{"compound": "Cs2NaCoF6", "space_group": "No. 225", "method": "HSE", "theoretical minimum direct band gap [eV]": 4.19}
{"compound": "NaBaPdH3", "space_group": "No. 194", "method": "HSE", "theoretical minimum direct band gap [eV]": 2.76}